DFT results

W2Ni2OsSi (space group Cmcm, orthorhombic); r2SCAN; G: 144 GPa; modulus of elasticity: 374 GPa
Li2Ba2WO6 (space group R-3m, rhombohedral); HSE06; magnetization M: 0.00 μB/atom
MnO2 (manganese dioxide) (space group Pmmn, orthorhombic); r²SCAN+rVV10; magnetization M: 0.00 μB/atom
SrZrF6 (strontium hexafluorozirconate) (space group Cmme, orthorhombic); PBE0; calculated band gap Eg: 9.60 eV
Sr2Mg2Bi2O (space group I4/mmm, tetragonal), no spin; r²SCAN+rVV10; B0: 49 GPa
SrCaRh4As4 (space group P4/mmm, tetragonal); r2SCAN; G: 25 GPa; modulus of elasticity: 67 GPa
Rh3IrAl4 (space group Im-3m, cubic); r2SCAN; density: 9.53 g/cm³; energy relative to competing phases: 0 meV atom⁻¹; atomization energy per atom: 5.86 eV/atom; density of states at the Fermi level: 0.31 per eV per atom
FeRuPt6 (space group Pm-3m); r2SCAN (remark: the magnetic order is undecided); site magnetic moment (max.): 3.58 μ_B; magnetization: 0.36 T; spin polarization ratio at the Fermi energy (absolute value): 10 %; energy of the lowest non-ferromagnetic order relative to the ferromagnetic state: -65 meV per magnetic atom